compound, space group, system, functional, result
rhombohedral AsB2P, R3m, (11-23) facet, r2SCAN+rVV10, surface energy 2.04 J/m²
CuBeAuSiTe4, I-4, temperature: 300, PBEsol, lattice thermal conductivity in its best direction at 300 K by the Boltzmann equation in PBEsol 2.69 W/(m K); mean lattice thermal conductivity with one isotope of each element at 300 K by the Boltzmann equation in PBEsol 2.48 W/(m K); share of the heat-carrying phonons' scattering that is by four-phonon collisions at 300 K by the Boltzmann equation in PBEsol 18.6 %; free path beyond which half of the heat is carried at 300 K by the Boltzmann equation in PBEsol 74.7 nm; lattice thermal conductivity along a at 300 K by the Boltzmann equation in PBEsol 2.69 W/(m K); lattice thermal conductivity along b at 300 K by the Boltzmann equation in PBEsol 2.69 W/(m K)